First-principles data

formula  space group  theory  formation energy [eV atom⁻¹]
IrRh2  P6_3/mmc  r2SCAN meta-GGA  0.0
CuIr5Y3  P-3m1  r2SCAN meta-GGA  -0.8
Cu5Te4  Amm2  r2SCAN meta-GGA  -0.1
NiCa2S  Cmcm  r2SCAN meta-GGA  -1.2
Al5CoTe3O18  P4_2nm  r2SCAN meta-GGA  -2.2
AuCaSrSb  P4/nmm  r2SCANh  -1.1
In4Na  I4/mmm  r2SCAN meta-GGA  -0.2
Pb6TeO6F6  R-3  r2SCAN meta-GGA  -1.8